First-principles data

| compound | system | functional | result |
|---|---|---|---|
| Sr-substituted polar orthorhombic ZrO2 with Sr on 3.12% of cation sites, having compensating vacancies on 1.56% and uncompensated vacancies on 3.12% of its O sites | stress-free, one quasi-random Zr31SrO61 cell | r2SCAN+rVV10 | Q_Bader(Sr), mean 1.59 e; Q_Bader(Zr), mean 2.60 e; Q_Bader(O), mean -1.35 e |
| polar orthorhombic (Pca21) Hf0.5Zr0.5O2 with Sr on 6.25% of the cation sites and compensating vacancies on 3.12% of the O sites | clamped to the polar phase's (001) plane at -2% biaxial strain, in its own lowest orientation, one quasi-random Hf15Zr15Sr2O62 cell | r2SCAN+rVV10 | Q_Bader(Sr), mean 1.60 e; Q_Bader(Hf), mean 2.72 e; Q_Bader(Zr), mean 2.67 e; Q_Bader(O), mean -1.36 e |